Simulation summary

DFT (PBEsol) run on tetragonal Zr2TiHfO8 in P-42m, +1.5% uniaxial strain along [001] (remark: doubtful) finished: directionally averaged hole effective mass (harmonic mean) = 2.513 m₀
PBE+D3(BJ) run on monoclinic GeSi4C5 in Cm, at 4 GPa finished: directionally averaged hole effective mass (harmonic mean) = 0.475 m₀
DFT (PBE) run on ZnAl6SnN8 in Pm, -4.5% uniaxial strain along [010], other dimensions held finished: directionally averaged hole effective mass (harmonic mean) = 0.707 m₀, σ (uniaxial, tension positive) = -16.18 GPa
WC run on monoclinic AlIn3Cu4O8 in P2/m (remark: doubtful) finished: directionally averaged hole effective mass (harmonic mean) = 1.506 m₀
PBEsol+D3 run on SnSSe in P3m1, +1.6% biaxial strain in the (0001) plane, other dimensions held finished: directionally averaged hole effective mass (harmonic mean) = 0.993 m₀
RPBE run on cubic cesium tin chloride finished: directionally averaged hole effective mass (harmonic mean) = 0.155 m₀, G_Hill = 9.31 GPa, modulus of elasticity (Hill average) = 24.07 GPa, elastic stiffness coefficient c11 = 40.01 GPa, elastic stiffness coefficient c12 = 9.04 GPa
PBEsol+D3 run on tetragonal HgClI in P-4m2, +1.5% shear strain between [100] and [001] (remark: doubtful) finished: directionally averaged hole effective mass (harmonic mean) = 0.553 m₀
DFT-LDA run on TiO2-II in Pbcn finished: directionally averaged hole effective mass (harmonic mean) = 1.436 m₀ [experiment: TiO2 (anatase, I41/amd): hole mass 0.8 m_e (298 K)]
r2SCAN meta-GGA run on monoclinic Al6PAs5 in Pm, -1.5% biaxial strain in the (001) plane finished: directionally averaged hole effective mass (harmonic mean) = 0.289 m₀, E_strained − E_unstrained = 5.814 meV per atom, average in-plane stress (σ_xx + σ_yy)/2 (tensile > 0) = -2.814 GPa
DFT-LDA run on monoclinic TiZrN2O in Cc, -1% biaxial strain in the (001) plane finished: directionally averaged hole effective mass (harmonic mean) = 1.509 m₀
r2SCAN+D3(BJ) run on rhombohedral cesium germanium bromide in R3m, +0.75% shear strain between [0001] and [11-20] finished: directionally averaged hole effective mass (harmonic mean) = 0.066 m₀
BLYP run on rhombohedral BiKO2 in R-3m, at 5 GPa (remark: doubtful) finished: directionally averaged hole effective mass (harmonic mean) = 2.226 m₀
DFT-LDA run on orthorhombic NbTaO5 in Pmn21, -1.5% biaxial strain in the (001) plane finished: directionally averaged hole effective mass (harmonic mean) = 2.159 m₀, average in-plane stress (σ_xx + σ_yy)/2 (tensile > 0) = -5.620 GPa
PBE+D3 run on orthorhombic Ge3Si3N8 in Imm2, +1.5% shear strain between [001] and [010] finished: directionally averaged hole effective mass (harmonic mean) = 0.784 m₀
r2SCAN+D3(BJ) run on rhombohedral GaB2N3 in R32 (remark: doubtful) finished: directionally averaged hole effective mass (harmonic mean) = 0.849 m₀
r2SCAN meta-GGA run on cubic GeSiO4 in F-43m (remark: doubtful) finished: directionally averaged hole effective mass (harmonic mean) = 1.738 m₀